Simulation summary

diamond-structure Si (Fd-3m) in which Ga replaces 1.56% of the atoms (N_Ga = 7.7×10²⁰ cm⁻³), periodic array of neutral dopants, at the undoped r2SCAN lattice, no spin-orbit coupling by TASK on r²SCAN geometries (remark: the same calculation in HSE06 missed its lab check) → computed change in the band gap (undoped host with as many holes in jellium) 0.017 eV, optical effective mass (undoped host with as many holes in jellium) 0.333 m_e, unscreened plasma energy (undoped host with as many holes in jellium) 1.79 eV
HfZrO4 (Cmmm), Ge on Hf's site by r²SCAN with HSE06 band edges (remark: such peaks were too low in GaN) → emission peak if radiative (hole capture at charge -2) 2.19 eV